Calculated properties

With r2SCAN, we obtain for Sr4PbCeO8 (P2/m) a magnetic moment per atom of 0.00 Bohr magnetons per atom.